Q: What does DFT (r2SCAN) give for ordered HfGa1.5Al1.5 [Pmmm, no. 47]?
A: The interband ε2 (0.5 eV) is 82, the interband ε2 (0.75 eV) is 55, the interband ε2 (1 eV) is 34, the interband ε2 (1.25 eV) is 23, the interband ε2 (1.5 eV) is 17 and the interband ε2 (2 eV) is 13.

Q: What does r2SCAN+rVV10 give for In2DyTlCl6 [R3, no. 146]?
A: The nearest neighbours (Dy–Cl) is 2.61 Å, the nearest neighbours (In–Cl) is 2.99 Å and the nearest neighbours (Tl–Cl) is 3.07 Å.

Q: What does r2SCAN+SOC give for Zn7V3O19SH3 [P6_3mc, no. 186]?
A: The valence spin splitting is 0.00 meV and the conduction spin splitting is 0.00 meV.

Task: estimate the r2SCAN+rVV10 shifted to the HSE06 gap result for ordered K0.5Li0.5Br [Cmcm, no. 63].
Answer: refractive index at 589 nm (along a) 1.69, refractive index at 589 nm (along b) 1.69 and refractive index at 589 nm (along c) 1.68

Task: estimate the DFT (r2SCAN) result for Zn3PtY [P2_1/m, no. 11].
Answer: plasma frequency 4.57 eV, rms Fermi velocity 6.13 ×10⁵ m/s, resistivity times mean free path 15.7 ×10⁻¹⁶ Ω m², lowest plasma frequency 3.96 eV, highest plasma frequency 5.09 eV and resistivity times mean free path along best axis 13.5 ×10⁻¹⁶ Ω m²

Q: What does r2SCAN+U+rVV10 give for Fe2Rb3Cl8 [C2/m, no. 12]?
A: The volume is 29.6 Å³ per atom.

Q: What does DFT (r2SCAN) give for proustite silver orthothioarsenite?
A: The electron mass (in the ab plane) is 0.49 m_e and the electron mass (along c) is 0.60 m_e.

Task: estimate the DFT (r2SCAN) result for Cu4SrSb2 [R-3m, no. 166].
Answer: colour CIELAB (L*) 74, colour CIELAB (a*) -1, colour CIELAB (b*) 1 and colour CIELAB (C*) 2